Computed values

tetragonal CuRh2RuSc8 (space group I4/mmm) | r2SCAN+SOC | density of states within about 0.4 eV of the Fermi energy: 0.988 states/eV per atom
elpasolite AlCs2F6K (space group Fm-3m) | PBEsol | formation energy per atom: -3.22 eV per atom
BaLaCd2Zn2 (space group P-3m1) | r²SCAN | formation energy per atom: -0.35 eV per atom
cubic As3B4Sb (space group P-43m) | HSE06 (remark: doubtful: it includes the strain energy of another functional's geometry) | excess enthalpy over a mechanical mixture of F-43m BAs and F-43m BSb: 55.53 meV atom⁻¹
tetragonal Ba4GeP (space group P4/mmm) | r²SCAN | lattice constant a: 5.558 Å | lattice parameter c: 7.837 Å | ρ_calc: 4.478 g/cm3 | average nearest-neighbour interatomic distance: 3.381 Å
orthorhombic AgAuSe6Sr2Y2 (space group Amm2) | MACE-MPA-0 (machine-learned potential) | formation energy per atom: -1.51 eV per atom
cubic Ni3Zn (space group Pm-3m) | PBEsol+SOC | density of states within about 0.2 eV of the Fermi energy: 1.099 states/eV per atom | highest spin magnetic moment among all atomic sites: 0.421 Bohr magnetons | magnitude of the largest atomic orbital magnetic moment: 0.039 Bohr magnetons
cubic nickel disilicide (space group Fm-3m), (001) in-plane biaxial strain of -1% | PBEsol | density of states within about 0.2 eV of the Fermi energy: 0.296 states/eV per atom | mean Fermi velocity ⟨vF⟩: 6.495 10⁵ m/s | strain energy: 0.930 meV atom⁻¹ | avg. in-plane stress (+ = tension): -1.473 GPa
Cs2SrPb2Se4 (space group C2/m), -1.5% biaxial strain in the (001) plane, other dimensions held | HSE06 | theoretical minimum direct band gap: 1.706 eV | strain energy: 2.481 meV atom⁻¹ | avg. in-plane stress (+ = tension): -0.736 GPa
rhombohedral Ag8F6S (space group R-3) | PBEsol | lowest zone-centre optic mode frequency (negative when imaginary): 29.38 cm⁻¹
Nb4Rh4Sn3Sb (space group P-43m), +0.5% biaxial strain in the (111) plane | r²SCAN (remark: without LO-TO splitting) | highest optical phonon frequency at Γ: 221 cm⁻¹
cubic IrMnTaTi (space group F-43m) | AM05 | magnetic moment: 0.06 Bohr magnetons per atom
Sr2PtRh3 (space group R-3m) | rev-vdW-DF2 | volume: 19.1 A^3/atom
Ta8Al (space group I4/mmm) | PET-OMat-S (machine-learned potential) | lowest zone-centre optic mode frequency (negative when imaginary): 61.97 cm⁻¹
tetragonal CuLiSc2Se4 (space group I-42m) | r2SCAN+D3(BJ)-ATM | lowest zone-centre optic mode frequency (negative when imaginary): 58.16 cm⁻¹ | relative permittivity εr (electronic contribution, averaged over directions): 6.280 | n_avg (long-wavelength limit, mean over directions): 2.506
orthorhombic In4NSb3 (space group Pmm2) | r2SCAN+D3(BJ)-ATM+SOC | formation energy per atom: -0.02 eV per atom